Calculated properties

I loss from adsorbed AlI3 to give AlI2* and I* on Al/Rh-terminated RhAl(110) with 15.8 atoms/nm² of predeposited Al, 1.01 nm² cell by harmonic transition-state theory on rev-vdW-DF2 (remark: this method missed its lab check on clean surfaces' barriers; the surface itself rearranges; may be too fast, as any rise to the separated fragments isn't counted) => log10 of the rate constant of the forward reaction in s⁻¹ at 200 °C 10.7, log10 of the rate constant of the forward reaction in s⁻¹ at 300 °C 11.0, log10 of the rate constant of the forward reaction in s⁻¹ at 400 °C 11.2, log10 of the reactive sticking coefficient at 300 °C 0.0
NH2O⁻-induced splitting of Si(GeH3)3-GeH3 (SiGe model cluster) at its Si–Ge bond under aqueous conditions, 3 further explicit waters, etchant at 1 mol/L, associative path by r²SCAN-D4/SMD//B3LYP-D4 (remark: this method missed its lab check; the change with temperature is unreliable; ωB97M-V's barriers for Ge and SiGe are far above those from measured etch rates) => log₁₀(k_TST/s⁻¹) per bond (80 °C, [etchant] = 1 M) 1.1